Calculated properties

Calculations on the band of the umbrella of CH3 bonded to O (2 modes per cell) at the reacting site after the step O-Hf(OMe)3* + H2S → O-Hf(OMe)2(SH)* + MeOH (earlier: Hf(OMe)4 monomer binds at O-H and loses OMe as MeOH) on Q³ α-cristobalite SiO2(101) surface (4.9 SiOH nm⁻²) (1.6 nm² supercell) with r2SCAN+rVV10 (remark: not checked against measurements; the product may have lower forms) yield an IR intensity per cell from the dynamic dipole normal to the surface of 0.1 km/mol.